Simulation summary

| crystal | symmetry | system | theory | remark | density of states within about 0.4 eV of the Fermi level [states/eV per atom] |
|---|---|---|---|---|---|
| ZrMoS2Te2 | Cm | Ta substituting for Zr, 25% Ta | BEEF-vdW | - | 0.630 |
| Pt5Rh | P4/mmm, No. 123 | Pd_Pt (site 3 of 3), 1 in every 45 substituted | rev-vdW-DF2 | - | 1.518 |
| ordered Ta1.5Nb0.5TiC3 | P3m1, No. 156 | neutral V_Ta (site 1 of 3), supercell of 48 atoms | r2SCAN+SOC | - | 0.267 |
| CdCu4Yb | F-43m, No. 216 | neutral Yb_Cd, supercell of 24 atoms | r2SCAN+SOC | doubtful: the average over energy may be far from the value at the Fermi level itself, and can even change the other way | 2.010 |
| AlGaIn4Sb6 | C2, No. 5 | Sn_In (site 1 of 4), 12.5% Sn doping | DFT-HSE06 | - | 0.354 |
| NbZr5C5 | C2/m, No. 12 | - | vdW-DF3-opt2 | - | 0.342 |
| La2Ir4GeSi3 | P-4m2 | neutral Ir interstitial, 30-atom cell | BEEF-vdW | - | 0.448 |
| ZrMg14Ca | P-6m2, No. 187 | - | DFT-PBEsol | - | 0.550 |